Calculations on rhombohedral K3BAs2 (space group R-3c) with r2SCAN+rVV10 yield a ρ_calc of 2.38 g/cm^3 and an E_coh per atom of 3.00 eV/atom. Experimentally, K3BAs2 (monoclinic, C2/c) has a density of 2.468 g/cm³ (calculated from X-ray cell).
With r2SCAN+rVV10, we obtain for rhombohedral Cd4KSbP2 (space group R-3m) a ρ_calc of 5.35 g/cm^3, an energy relative to the most stable decomposition products of 4 meV atom⁻¹ and an E_coh per atom of 2.29 eV/atom.
Calculations on tetragonal PbTeO3 with r2SCAN+rVV10 yield a ρ_calc of 7.63 g/cm^3, an energy relative to the most stable decomposition products of -13 meV atom⁻¹ and an E_coh per atom of 4.10 eV/atom. As measured, PbTeO3 (tetragonal) has a density of 7.54 g/cm³ (calculated from X-ray cell).
With r²SCAN, we obtain for SrRuPbH6 (space group F-43m) a ρ_calc of 6.22 g/cm^3, an energy relative to the most stable decomposition products of 35 meV atom⁻¹ and an E_coh per atom of 3.08 eV/atom.
With r²SCAN, we obtain for KNaB2O4 (space group R3) a ρ_calc of 2.43 g/cm^3, an energy relative to the most stable decomposition products of 26 meV atom⁻¹ and an E_coh per atom of 5.63 eV/atom.
With r²SCAN, we obtain for orthorhombic AuCaAsO4 (space group Cmcm) a ρ_calc of 6.34 g/cm^3, an energy relative to the most stable decomposition products of 154 meV atom⁻¹ and an E_coh per atom of 4.48 eV/atom.
Calculations on cubic AlZn2Pd (space group F-43m) with GGA-PBEsol yield a ρ_calc of 7.82 g/cm^3 and a density of states at the Fermi level of 0.20 per eV per atom.
With r²SCAN, we obtain for Zr6RePb2 (space group P-62m) a ρ_calc of 9.35 g/cm^3, an energy relative to the most stable decomposition products of 21 meV atom⁻¹, an E_coh per atom of 5.54 eV/atom and a density of states at the Fermi level of 1.00 per eV per atom.